DFT results

When the strontium cobalt platinum oxide Sr3CoPtO6 [R-3c] is calculated with HSE06, the computed occupied-unoccupied gap is 3.741 eV and the largest atomic spin magnetic moment is 2.696 μ_B.
We ran r2SCAN on Sb substituting for Te (site 2 of 3) in Mg3Cd2ZnTe6 [P-4m2] (1 in 24) and found that its computed occupied-unoccupied gap is 0.000 eV.
We ran LDA on a neutral Si vacancy (V_Si) (site 7 of 11) in ordered Ge0.0625Si0.9375 [Pmm2] (32 atoms/cell) and found that its computed occupied-unoccupied gap is 0.000 eV.
When the Hf-Cr-Ru-Al compound HfCrRuAl [F-43m] is calculated with LDA (remark: doubtful: the moment doesn't fit the electron count, so bands are partly filled on this k-mesh), the computed occupied-unoccupied gap is 0.000 eV.
When substitutional Al on the vanadium site (Al_V) in vanadium oxydifluoride (VOF2) [Cc] (site fraction 1/8) is calculated with HSE06, the computed occupied-unoccupied gap is 2.348 eV, the M_tot per cell is 6 μ_B and the largest atomic spin magnetic moment is 0.816 μ_B.
We ran LDA on substitutional Tl on the Cd site (Tl_Cd) in chalcopyrite cadmium silicon arsenide [I-42d] (12.5% Tl doping) and found that its computed occupied-unoccupied gap is 0.000 eV.
When a neutral I vacancy (V_I) (3-fold site) in alpha-cesium tetraiodocadmate [P2_1/m] (28 atoms/cell) is calculated with DD-r²SCANH, the computed occupied-unoccupied gap is 2.704 eV, the M_tot per cell is 1 μ_B and the largest atomic spin magnetic moment is 0.237 μ_B.
When substitutional Zn on the In site (Zn_In) (next to 1 In and 3 Te) in ordered InTe0.5Se0.5 [P-6m2] (site fraction 1/16) is calculated with sX-LDA, the computed occupied-unoccupied gap is 0.000 eV.